Computed values

Calculations on Ni2PdCuMn4 (space group No. 65) (at p = 10 GPa) with DFT-r2SCAN yield a density of electronic states g(E) within roughly 0.2 eV on either side of the Fermi level of 0.486 states/eV per atom, a near-EF spin polarization of -19.93 % and a maximum local spin moment of 3.517 Bohr magnetons.